[HSE06 at r2SCAN's lattice] wurtzite ZnO (P63mc), N on O's site next to S on O's site, charge +2, C1 symmetry: S–N bond length at the defect = 1.665 Å